Task: estimate the harmonic transition-state theory on r²SCAN+rVV10//rev-vdW-DF2 result for the reaction Ir(EtCp)* → Ir(cyclo[C(CHCH3)CHCHCHCH])* + H* on Ir(111) (remark: the same calculation in rev-vdW-DF2 missed its lab check on barriers).
Answer: log10 of the forward rate constant in s⁻¹ at 200 °C 5.3, log10 of the forward rate constant in s⁻¹ at 300 °C 6.6, log10 of the forward rate constant in s⁻¹ at 400 °C 7.5 and log10 of the reverse rate coefficient in s⁻¹ per surface site at 300 °C, for unit coverages of the reacting species 6.7

Q: What does harmonic transition-state theory on RPBE//rev-vdW-DF2 give for the reaction Al(hfac)(CH3)* → Al(CH3)* + hfac* on Rh(111) (hfac: hexafluoroacetylacetonate)?
A: The log10 of the forward rate constant in s⁻¹ at 200 °C is 1.3, the log10 of the forward rate constant in s⁻¹ at 300 °C is 3.5, the log10 of the forward rate constant in s⁻¹ at 400 °C is 5.0 and the log10 of the reverse rate coefficient in s⁻¹ per surface site at 300 °C, for unit coverages of the reacting species is 11.0.

Q: What does harmonic transition-state theory on optB88-vdW//rev-vdW-DF2 give for the loss of one F atom from adsorbed SiF3CH3 to the Mo(110) surface, leaving SiF2CH3* and F* (remark: the same calculation in rev-vdW-DF2 missed its lab check on barriers; DFT didn't follow the whole path)?
A: The log10 of the forward rate constant in s⁻¹ at 200 °C is 7.4, the log10 of the forward rate constant in s⁻¹ at 300 °C is 8.0, the log10 of the forward rate constant in s⁻¹ at 400 °C is 8.5, the log10 of the reverse rate coefficient in s⁻¹ per surface site at 300 °C, for unit coverages of the reacting species is 2.9 and the log10 of the reactive sticking coefficient at 300 °C is -4.1.

Task: estimate the harmonic transition-state theory on optB88-vdW//rev-vdW-DF2 result for the decomposition of surface-bound Si2H6 to surface-bound SiH3SiH2 and H on Ru(0001) with 11.8 coadsorbed O atoms per nm² (1.02 nm² cell) (remark: the same calculation in rev-vdW-DF2 missed its lab check on clean surfaces' barriers; it may split as it lands).
Answer: log10 of the forward rate constant in s⁻¹ at 200 °C 11.0, log10 of the forward rate constant in s⁻¹ at 300 °C 11.2 and log10 of the forward rate constant in s⁻¹ at 400 °C 11.4

Q: What does harmonic transition-state theory on rev-vdW-DF2 give for the reaction Al(N(CH3)2)3F* → Al(N(CH3)2)3* + F* on Al-terminated γ-TiAl(110) (remark: this method missed its lab check on barriers)?
A: The log10 of the forward rate constant in s⁻¹ at 200 °C is 7.1, the log10 of the forward rate constant in s⁻¹ at 300 °C is 8.3, the log10 of the forward rate constant in s⁻¹ at 400 °C is 9.1 and the log10 of the reverse rate coefficient in s⁻¹ per surface site at 300 °C, for unit coverages of the reacting species is 8.6.

Task: estimate the harmonic transition-state theory on RPBE//rev-vdW-DF2 result for SiClI3* → SiClI2* + I* on Ni/Si-terminated NiSi(111) (remark: the saddle is mainly another motion than the bond's breaking; the reactant is unbound in this method, so this means little).
Answer: log10 of the forward rate constant in s⁻¹ at 200 °C 10.3, log10 of the forward rate constant in s⁻¹ at 300 °C 10.8 and log10 of the forward rate constant in s⁻¹ at 400 °C 11.2

Task: estimate the harmonic transition-state theory on r²SCAN+rVV10//rev-vdW-DF2 result for NH2* dissociation into NH* and H* on the Si-terminated C49-TiSi2(021) surface (a < c < b) (remark: the same calculation in rev-vdW-DF2 missed its lab check on barriers).
Answer: log10 of the forward rate constant in s⁻¹ at 200 °C 0.7, log10 of the forward rate constant in s⁻¹ at 300 °C 2.9, log10 of the forward rate constant in s⁻¹ at 400 °C 4.4 and log10 of the reverse rate coefficient in s⁻¹ per surface site at 300 °C, for unit coverages of the reacting species 3.3

Task: estimate the harmonic transition-state theory on RPBE//rev-vdW-DF2 result for the reaction Ti(N(CH3)2)2(NH2)Cl2* → Ti(N(CH3)2)2(NH)Cl2* + H* on N/Ti-terminated TiN(100).
Answer: log10 of the forward rate constant in s⁻¹ at 200 °C 1.0, log10 of the forward rate constant in s⁻¹ at 300 °C 3.0, log10 of the forward rate constant in s⁻¹ at 400 °C 4.5 and log10 of the reverse rate coefficient in s⁻¹ per surface site at 300 °C, for unit coverages of the reacting species 6.0

Task: estimate the harmonic transition-state theory on rev-vdW-DF2 result for the reaction CH2CH2OH* → CH2CHOH* + H* on Cu(111) (remark: this method missed its lab check on barriers).
Answer: log10 of the forward rate constant in s⁻¹ at 200 °C 5.5, log10 of the forward rate constant in s⁻¹ at 300 °C 6.9, log10 of the forward rate constant in s⁻¹ at 400 °C 7.9 and log10 of the reverse rate coefficient in s⁻¹ per surface site at 300 °C, for unit coverages of the reacting species 5.8

Task: estimate the harmonic transition-state theory on r²SCAN+rVV10//rev-vdW-DF2 result for the reaction SiCH3* → CH3* + Si* on Si-terminated tetragonal WSi2(112) (remark: the same calculation in rev-vdW-DF2 missed its lab check on barriers).
Answer: log10 of the forward rate constant in s⁻¹ at 200 °C 0.7, log10 of the forward rate constant in s⁻¹ at 300 °C 2.9, log10 of the forward rate constant in s⁻¹ at 400 °C 4.4 and log10 of the reverse rate coefficient in s⁻¹ per surface site at 300 °C, for unit coverages of the reacting species -1.0

Task: estimate the harmonic transition-state theory on r²SCAN+rVV10//rev-vdW-DF2 result for the AlCl(a) → Al(a) + Cl(a) dissociation step on the Co(0001) facet (remark: the same calculation in rev-vdW-DF2 missed its lab check on barriers).
Answer: log10 of the forward rate constant in s⁻¹ at 200 °C 3.9, log10 of the forward rate constant in s⁻¹ at 300 °C 5.4, log10 of the forward rate constant in s⁻¹ at 400 °C 6.4, log10 of the reverse rate coefficient in s⁻¹ per surface site at 300 °C, for unit coverages of the reacting species 10.9 and log10 of the reactive sticking coefficient at 300 °C 0.0

Task: estimate the harmonic transition-state theory on optB88-vdW//rev-vdW-DF2 result for CH3CHCH* ⟶ CH2CHCH* + H* at the Si-terminated (011) facet of RhSi (MnP structure type, lattice constants b < a < c) (remark: the same calculation in rev-vdW-DF2 missed its lab check on barriers).
Answer: log10 of the forward rate constant in s⁻¹ at 200 °C 3.2, log10 of the forward rate constant in s⁻¹ at 300 °C 4.7, log10 of the forward rate constant in s⁻¹ at 400 °C 5.8 and log10 of the reverse rate coefficient in s⁻¹ per surface site at 300 °C, for unit coverages of the reacting species 5.0

Q: What does harmonic transition-state theory on rev-vdW-DF2 give for CH3C(NH)NH2* → CH3C(N)NH2* + H* on Al/Co-terminated CoAl(110) (remark: this method missed its lab check on barriers)?
A: The log10 of the forward rate constant in s⁻¹ at 200 °C is 9.8, the log10 of the forward rate constant in s⁻¹ at 300 °C is 10.4, the log10 of the forward rate constant in s⁻¹ at 400 °C is 10.9, the log10 of the reverse rate coefficient in s⁻¹ per surface site at 300 °C, for unit coverages of the reacting species is 1.1 and the log10 of the reactive sticking coefficient at 300 °C is 0.0.

Q: What does harmonic transition-state theory on optB88-vdW//rev-vdW-DF2 give for HCO* → CO* + H* on Al/Rh-terminated RhAl(110) (remark: the same calculation in rev-vdW-DF2 missed its lab check on barriers)?
A: The log10 of the forward rate constant in s⁻¹ at 200 °C is 6.2, the log10 of the forward rate constant in s⁻¹ at 300 °C is 7.4, the log10 of the forward rate constant in s⁻¹ at 400 °C is 8.3 and the log10 of the reverse rate coefficient in s⁻¹ per surface site at 300 °C, for unit coverages of the reacting species is -2.6.

Q: What does harmonic transition-state theory on rev-vdW-DF2 give for the reaction Mo(N(CH3)2)(NH3)* → Mo(N(CH3)2)(NH2)* + H* on Mo/N-terminated β-Mo2N(001) (remark: this method missed its lab check on barriers)?
A: The log10 of the forward rate constant in s⁻¹ at 200 °C is 7.3, the log10 of the forward rate constant in s⁻¹ at 300 °C is 8.2, the log10 of the forward rate constant in s⁻¹ at 400 °C is 8.8 and the log10 of the reverse rate coefficient in s⁻¹ per surface site at 300 °C, for unit coverages of the reacting species is -1.9.

Task: estimate the harmonic transition-state theory on RPBE//rev-vdW-DF2 result for the reaction Ni(dmap)* → Ni(CH3N(CH3)CH2C(CH3)O)* + H* on Al/Ni-terminated NiAl(110) (dmap: 1-dimethylamino-2-propoxide) (remark: the barrier may be too low, as DFT didn't follow the whole path).
Answer: log10 of the forward rate constant in s⁻¹ at 200 °C 2.5, log10 of the forward rate constant in s⁻¹ at 300 °C 4.3, log10 of the forward rate constant in s⁻¹ at 400 °C 5.7 and log10 of the reverse rate coefficient in s⁻¹ per surface site at 300 °C, for unit coverages of the reacting species 9.2

Task: estimate the harmonic transition-state theory on rev-vdW-DF2 result for CH3N(CH)N* dissociation into CH3NN* and CH* on Pt(111) (remark: this method missed its lab check on barriers).
Answer: log10 of the forward rate constant in s⁻¹ at 200 °C 6.3, log10 of the forward rate constant in s⁻¹ at 300 °C 7.7, log10 of the forward rate constant in s⁻¹ at 400 °C 8.6 and log10 of the reverse rate coefficient in s⁻¹ per surface site at 300 °C, for unit coverages of the reacting species -0.1

Task: estimate the harmonic transition-state theory on RPBE//rev-vdW-DF2 result for the reaction Ir(acac)(CO)2* → Ir(acac)(CO)* + CO* on Al/Ir-terminated IrAl(110) (acac: acetylacetonate).
Answer: log10 of the forward rate constant in s⁻¹ at 200 °C 8.6, log10 of the forward rate constant in s⁻¹ at 300 °C 9.4, log10 of the forward rate constant in s⁻¹ at 400 °C 10.0, log10 of the reverse rate coefficient in s⁻¹ per surface site at 300 °C, for unit coverages of the reacting species 9.8 and log10 of the reactive sticking coefficient at 300 °C -1.8

Q: What does harmonic transition-state theory on rev-vdW-DF2 give for the reaction SiH2CH3* → SiHCH3* + H* on Si-terminated IrSi(011) (axes b < a < c) (remark: this method missed its lab check on barriers; no saddle was found on the path)?
A: The log10 of the forward rate constant in s⁻¹ at 200 °C is 10.3, the log10 of the forward rate constant in s⁻¹ at 300 °C is 10.9, the log10 of the forward rate constant in s⁻¹ at 400 °C is 11.3 and the log10 of the reverse rate coefficient in s⁻¹ per surface site at 300 °C, for unit coverages of the reacting species is 8.4.

Task: estimate the harmonic transition-state theory on RPBE//rev-vdW-DF2 result for cyclo[C(CH2CH3)(SiI2)CHCHCHCH]* → cyclo[C(CH2CH3)(SiI)CHCHCHCH]* + I* on Ru/Si-terminated CsCl-type RuSi(110).
Answer: log10 of the forward rate constant in s⁻¹ at 200 °C 3.0, log10 of the forward rate constant in s⁻¹ at 300 °C 4.3, log10 of the forward rate constant in s⁻¹ at 400 °C 5.3 and log10 of the reverse rate coefficient in s⁻¹ per surface site at 300 °C, for unit coverages of the reacting species 5.9

Task: estimate the harmonic transition-state theory on RPBE//rev-vdW-DF2 result for AlClI3_ads → AlClI2_ads + I_ads on aluminum-terminated Al3Ta(110) (remark: a bond is so stretched that an adsorbate may be little more than its pieces).
Answer: log10 of the forward rate constant in s⁻¹ at 200 °C 12.0, log10 of the forward rate constant in s⁻¹ at 300 °C 12.1 and log10 of the forward rate constant in s⁻¹ at 400 °C 12.1

Task: estimate the harmonic transition-state theory on RPBE//rev-vdW-DF2 result for the reaction cyclo[CH2CH2CH2CH2CHCH]* → cyclo[CH2CH2CH2CHCHCH]* + H* on Si-terminated TiSi(210) (axes b < c < a).
Answer: log10 of the forward rate constant in s⁻¹ at 200 °C 1.5, log10 of the forward rate constant in s⁻¹ at 300 °C 3.3, log10 of the forward rate constant in s⁻¹ at 400 °C 4.6, log10 of the reverse rate coefficient in s⁻¹ per surface site at 300 °C, for unit coverages of the reacting species 9.2 and log10 of the reactive sticking coefficient at 300 °C -14.2